## amorphous In-Ga oxide (In:Ga = 1:1), In atom (bonded to 5 O; 2.87 Å from the defect) at interstitial H (charge -1; as H on metal; nearest metals Ga at 1.6 Å, Ga at 2.5 Å, Ga at 2.5 Å, In at 2.9 Å and Ga at 3.2 Å)
LAK on r2SCAN geometries results
remark: such values missed their lab check, which had only other elements; a learned potential made the glass; usually not the lowest form at this charge
C_Q (e²qQ/h) of ¹¹⁵In: -150 MHz

## amorphous In-Ga-Zn oxide (In:Ga:Zn = 4:2:3), In atom (bonded to 6 O; 3.41 Å from the defect) at an O vacancy holding one H (charge +1; as H on metal; the missing O was bonded to 2 In and 1 Ga; nearest metals Ga at 1.6 Å, In at 2.1 Å, In at 2.9 Å, In at 3.1 Å and Ga at 3.2 Å)
DFT (r2SCAN) results
remark: such values missed their lab check, which had only other elements; a learned potential made the glass
C_Q (e²qQ/h) of ¹¹⁵In: 111 MHz
quadrupole asymmetry parameter η: 0.06